Calculated properties

H9Si3N (P-1) / r2SCAN+rVV10 / elastic constant (C45) 1.4 GPa / elastic constant (C46) 1.8 GPa / elastic constant (C56) 0.0 GPa